Simulation summary

| formula | theory | remark | result |
|---|---|---|---|
| amorphous Ge$_{31}$Te$_{56}$Se$_{13}$ | r2SCAN+rVV10 | a learned potential made the glass | specific heat capacity in the harmonic approximation at 500 K 0.236 kJ/(kg K); specific heat capacity in the harmonic approximation at 600 K 0.237 kJ/(kg K) |
| amorphous Ti$_{59}$Ta$_{33}$Ni$_8$ | r2SCAN meta-GGA | a learned potential made the glass; some cells are partly ordered | specific heat capacity in the harmonic approximation at 100 K 0.173 kJ/(kg K); specific heat capacity in the harmonic approximation at 150 K 0.216 kJ/(kg K); specific heat capacity in the harmonic approximation at 200 K 0.237 kJ/(kg K); specific heat capacity in the harmonic approximation at 250 K 0.248 kJ/(kg K); specific heat capacity in the harmonic approximation at 300 K 0.254 kJ/(kg K); specific heat capacity in the harmonic approximation at 400 K 0.260 kJ/(kg K) |
| amorphous 66.7SiO$_2$·22La$_2$O$_3$·11.3B$_2$O$_3$ | r2SCAN+rVV10 | a learned potential made the glass | specific heat capacity in the harmonic approximation at 500 K 0.624 kJ/(kg K); specific heat capacity in the harmonic approximation at 600 K 0.658 kJ/(kg K) |
| amorphous Zn62Ge30In8 oxide | r2SCAN+rVV10 | a learned potential made the glass | specific heat capacity in the harmonic approximation at 100 K 0.226 kJ/(kg K); specific heat capacity in the harmonic approximation at 150 K 0.318 kJ/(kg K); specific heat capacity in the harmonic approximation at 200 K 0.389 kJ/(kg K); specific heat capacity in the harmonic approximation at 250 K 0.442 kJ/(kg K); specific heat capacity in the harmonic approximation at 300 K 0.481 kJ/(kg K); specific heat capacity in the harmonic approximation at 400 K 0.532 kJ/(kg K) |
| amorphous Zn42Zr30In28 oxide | r2SCAN+rVV10 | a learned potential made the glass | specific heat capacity in the harmonic approximation at 100 K 0.195 kJ/(kg K); specific heat capacity in the harmonic approximation at 150 K 0.286 kJ/(kg K); specific heat capacity in the harmonic approximation at 200 K 0.354 kJ/(kg K); specific heat capacity in the harmonic approximation at 250 K 0.403 kJ/(kg K); specific heat capacity in the harmonic approximation at 300 K 0.437 kJ/(kg K); specific heat capacity in the harmonic approximation at 400 K 0.480 kJ/(kg K) |
| amorphous As23Se61Te16 | r2SCAN+rVV10 | a learned potential made the glass | specific heat capacity in the harmonic approximation at 500 K 0.286 kJ/(kg K); specific heat capacity in the harmonic approximation at 600 K 0.287 kJ/(kg K) |
| amorphous Ge$_{13}$Sb$_{57}$Se$_{30}$ | r2SCAN+rVV10 | a learned potential made the glass | specific heat capacity in the harmonic approximation at 500 K 0.240 kJ/(kg K); specific heat capacity in the harmonic approximation at 600 K 0.241 kJ/(kg K) |
| amorphous Ge$_{34}$As$_{30}$Te$_{22}$Se$_{14}$ | r2SCAN+rVV10 | a learned potential made the glass | specific heat capacity in the harmonic approximation at 500 K 0.284 kJ/(kg K); specific heat capacity in the harmonic approximation at 600 K 0.286 kJ/(kg K) |
| amorphous C$_{70}$H$_{30}$ (at.%, mass density 1.951 g cm⁻³) | r2SCAN+rVV10 | a learned potential made the glass | specific heat capacity in the harmonic approximation at 500 K 1.53 kJ/(kg K); specific heat capacity in the harmonic approximation at 600 K 1.75 kJ/(kg K) |
| amorphous Si$_{13}$Sb$_{32}$Te$_{55}$ | r2SCAN+rVV10 | a learned potential made the glass | specific heat capacity in the harmonic approximation at 100 K 0.170 kJ/(kg K); specific heat capacity in the harmonic approximation at 150 K 0.192 kJ/(kg K); specific heat capacity in the harmonic approximation at 200 K 0.202 kJ/(kg K); specific heat capacity in the harmonic approximation at 250 K 0.208 kJ/(kg K); specific heat capacity in the harmonic approximation at 300 K 0.212 kJ/(kg K); specific heat capacity in the harmonic approximation at 400 K 0.216 kJ/(kg K) |
| amorphous Fe$_{64}$Al$_{17}$B$_{19}$ | r2SCAN meta-GGA | a learned potential made the glass | specific heat capacity in the harmonic approximation at 500 K 0.552 kJ/(kg K); specific heat capacity in the harmonic approximation at 600 K 0.563 kJ/(kg K) |
| amorphous 56SnO$_2$·23MgO·16ZnO·5WO$_3$ | r2SCAN+rVV10 | a learned potential made the glass | specific heat capacity in the harmonic approximation at 100 K 0.174 kJ/(kg K); specific heat capacity in the harmonic approximation at 150 K 0.263 kJ/(kg K); specific heat capacity in the harmonic approximation at 200 K 0.333 kJ/(kg K); specific heat capacity in the harmonic approximation at 250 K 0.385 kJ/(kg K); specific heat capacity in the harmonic approximation at 300 K 0.424 kJ/(kg K); specific heat capacity in the harmonic approximation at 400 K 0.473 kJ/(kg K) |
| amorphous Al$_{0.72}$Si$_{0.28}$O$_{0.82}$N$_{0.547}$ | r2SCAN+rVV10 | a learned potential made the glass | specific heat capacity in the harmonic approximation at 100 K 0.203 kJ/(kg K); specific heat capacity in the harmonic approximation at 150 K 0.370 kJ/(kg K); specific heat capacity in the harmonic approximation at 200 K 0.522 kJ/(kg K); specific heat capacity in the harmonic approximation at 250 K 0.650 kJ/(kg K); specific heat capacity in the harmonic approximation at 300 K 0.754 kJ/(kg K); specific heat capacity in the harmonic approximation at 400 K 0.902 kJ/(kg K) |
| amorphous Sn53Zn30In17 oxide | r2SCAN+rVV10 | a learned potential made the glass | specific heat capacity in the harmonic approximation at 100 K 0.174 kJ/(kg K); specific heat capacity in the harmonic approximation at 150 K 0.253 kJ/(kg K); specific heat capacity in the harmonic approximation at 200 K 0.315 kJ/(kg K); specific heat capacity in the harmonic approximation at 250 K 0.361 kJ/(kg K); specific heat capacity in the harmonic approximation at 300 K 0.394 kJ/(kg K); specific heat capacity in the harmonic approximation at 400 K 0.436 kJ/(kg K) |
| amorphous Al79Si16Ti5 oxide | r2SCAN+rVV10 | a learned potential made the glass | specific heat capacity in the harmonic approximation at 100 K 0.226 kJ/(kg K); specific heat capacity in the harmonic approximation at 150 K 0.395 kJ/(kg K); specific heat capacity in the harmonic approximation at 200 K 0.544 kJ/(kg K); specific heat capacity in the harmonic approximation at 250 K 0.668 kJ/(kg K); specific heat capacity in the harmonic approximation at 300 K 0.767 kJ/(kg K); specific heat capacity in the harmonic approximation at 400 K 0.906 kJ/(kg K) |
| amorphous Ge$_{47}$Te$_{53}$ | r2SCAN+rVV10 | a learned potential made the glass | specific heat capacity in the harmonic approximation at 500 K 0.242 kJ/(kg K); specific heat capacity in the harmonic approximation at 600 K 0.243 kJ/(kg K) |
| amorphous 78HfO$_2$·22Al$_2$O$_3$ | r2SCAN+rVV10 | a learned potential made the glass | specific heat capacity in the harmonic approximation at 100 K 0.127 kJ/(kg K); specific heat capacity in the harmonic approximation at 150 K 0.196 kJ/(kg K); specific heat capacity in the harmonic approximation at 200 K 0.253 kJ/(kg K); specific heat capacity in the harmonic approximation at 250 K 0.297 kJ/(kg K); specific heat capacity in the harmonic approximation at 300 K 0.331 kJ/(kg K); specific heat capacity in the harmonic approximation at 400 K 0.375 kJ/(kg K) |
| amorphous (In$_2$O$_3$)$_{0.835}$(WO$_3$)$_{0.165}$ | r2SCAN+rVV10 | a learned potential made the glass | specific heat capacity in the harmonic approximation at 100 K 0.163 kJ/(kg K); specific heat capacity in the harmonic approximation at 150 K 0.233 kJ/(kg K); specific heat capacity in the harmonic approximation at 200 K 0.286 kJ/(kg K); specific heat capacity in the harmonic approximation at 250 K 0.324 kJ/(kg K); specific heat capacity in the harmonic approximation at 300 K 0.352 kJ/(kg K); specific heat capacity in the harmonic approximation at 400 K 0.386 kJ/(kg K) |
| amorphous Al38La31Hf24Zr7 oxide | r2SCAN+rVV10 | a learned potential made the glass | specific heat capacity in the harmonic approximation at 500 K 0.455 kJ/(kg K); specific heat capacity in the harmonic approximation at 600 K 0.471 kJ/(kg K) |
| amorphous 71Al$_2$O$_3$·29P$_2$O$_5$ | r2SCAN+rVV10 | a learned potential made the glass | specific heat capacity in the harmonic approximation at 500 K 0.985 kJ/(kg K); specific heat capacity in the harmonic approximation at 600 K 1.04 kJ/(kg K) |
| amorphous 82SiO$_2$·18ZnO | r2SCAN+rVV10 | a learned potential made the glass | specific heat capacity in the harmonic approximation at 100 K 0.263 kJ/(kg K); specific heat capacity in the harmonic approximation at 150 K 0.397 kJ/(kg K); specific heat capacity in the harmonic approximation at 200 K 0.509 kJ/(kg K); specific heat capacity in the harmonic approximation at 250 K 0.601 kJ/(kg K); specific heat capacity in the harmonic approximation at 300 K 0.679 kJ/(kg K); specific heat capacity in the harmonic approximation at 400 K 0.796 kJ/(kg K) |
| amorphous 46.7SiO$_2$·19.8Bi$_2$O$_3$·33.5PbO | r2SCAN+rVV10 | a learned potential made the glass | specific heat capacity in the harmonic approximation at 500 K 0.341 kJ/(kg K); specific heat capacity in the harmonic approximation at 600 K 0.354 kJ/(kg K) |
| amorphous Hf50La39Al11 oxynitride with 13% N | r2SCAN+rVV10 | a learned potential made the glass | specific heat capacity in the harmonic approximation at 100 K 0.137 kJ/(kg K); specific heat capacity in the harmonic approximation at 150 K 0.197 kJ/(kg K); specific heat capacity in the harmonic approximation at 200 K 0.243 kJ/(kg K); specific heat capacity in the harmonic approximation at 250 K 0.276 kJ/(kg K); specific heat capacity in the harmonic approximation at 300 K 0.299 kJ/(kg K); specific heat capacity in the harmonic approximation at 400 K 0.329 kJ/(kg K) |
| amorphous As40S50Se10 | r2SCAN+rVV10 | a learned potential made the glass | specific heat capacity in the harmonic approximation at 500 K 0.447 kJ/(kg K); specific heat capacity in the harmonic approximation at 600 K 0.452 kJ/(kg K) |
| amorphous Co$_{73}$B$_{27}$ | r2SCAN meta-GGA | a learned potential made the glass | specific heat capacity in the harmonic approximation at 100 K 0.220 kJ/(kg K); specific heat capacity in the harmonic approximation at 150 K 0.321 kJ/(kg K); specific heat capacity in the harmonic approximation at 200 K 0.385 kJ/(kg K); specific heat capacity in the harmonic approximation at 250 K 0.427 kJ/(kg K); specific heat capacity in the harmonic approximation at 300 K 0.456 kJ/(kg K); specific heat capacity in the harmonic approximation at 400 K 0.489 kJ/(kg K) |
| amorphous Si$_{0.79}$Zr$_{0.16}$Al$_{0.05}$O$_{0.867}$N$_{0.739}$ | r2SCAN+rVV10 | a learned potential made the glass | specific heat capacity in the harmonic approximation at 500 K 0.829 kJ/(kg K); specific heat capacity in the harmonic approximation at 600 K 0.883 kJ/(kg K) |
| amorphous Ga$_{17}$Ge$_6$Sb$_{27}$Te$_{50}$ | r2SCAN+rVV10 | a learned potential made the glass | specific heat capacity in the harmonic approximation at 100 K 0.176 kJ/(kg K); specific heat capacity in the harmonic approximation at 150 K 0.198 kJ/(kg K); specific heat capacity in the harmonic approximation at 200 K 0.207 kJ/(kg K); specific heat capacity in the harmonic approximation at 250 K 0.212 kJ/(kg K); specific heat capacity in the harmonic approximation at 300 K 0.215 kJ/(kg K); specific heat capacity in the harmonic approximation at 400 K 0.217 kJ/(kg K) |
| amorphous Nb$_{70}$Ge$_{30}$ | r2SCAN meta-GGA | a learned potential made the glass | specific heat capacity in the harmonic approximation at 100 K 0.176 kJ/(kg K); specific heat capacity in the harmonic approximation at 150 K 0.226 kJ/(kg K); specific heat capacity in the harmonic approximation at 200 K 0.250 kJ/(kg K); specific heat capacity in the harmonic approximation at 250 K 0.262 kJ/(kg K); specific heat capacity in the harmonic approximation at 300 K 0.269 kJ/(kg K); specific heat capacity in the harmonic approximation at 400 K 0.277 kJ/(kg K) |
| amorphous Ni$_{77}$Y$_{23}$ | r2SCAN meta-GGA | a learned potential made the glass | specific heat capacity in the harmonic approximation at 100 K 0.242 kJ/(kg K); specific heat capacity in the harmonic approximation at 150 K 0.304 kJ/(kg K); specific heat capacity in the harmonic approximation at 200 K 0.334 kJ/(kg K); specific heat capacity in the harmonic approximation at 250 K 0.349 kJ/(kg K); specific heat capacity in the harmonic approximation at 300 K 0.358 kJ/(kg K); specific heat capacity in the harmonic approximation at 400 K 0.368 kJ/(kg K) |
| amorphous Sn$_{15}$Ge$_{50}$S$_{35}$ | r2SCAN+rVV10 | a learned potential made the glass | specific heat capacity in the harmonic approximation at 100 K 0.236 kJ/(kg K); specific heat capacity in the harmonic approximation at 150 K 0.296 kJ/(kg K); specific heat capacity in the harmonic approximation at 200 K 0.327 kJ/(kg K); specific heat capacity in the harmonic approximation at 250 K 0.345 kJ/(kg K); specific heat capacity in the harmonic approximation at 300 K 0.355 kJ/(kg K); specific heat capacity in the harmonic approximation at 400 K 0.366 kJ/(kg K) |
| amorphous Ga$_{13}$Ge$_{25}$Sb$_{32}$Se$_{30}$ | r2SCAN+rVV10 | a learned potential made the glass | specific heat capacity in the harmonic approximation at 500 K 0.273 kJ/(kg K); specific heat capacity in the harmonic approximation at 600 K 0.274 kJ/(kg K) |
| amorphous Co$_{77}$B$_{23}$ | r2SCAN meta-GGA | a learned potential made the glass | specific heat capacity in the harmonic approximation at 500 K 0.489 kJ/(kg K); specific heat capacity in the harmonic approximation at 600 K 0.498 kJ/(kg K) |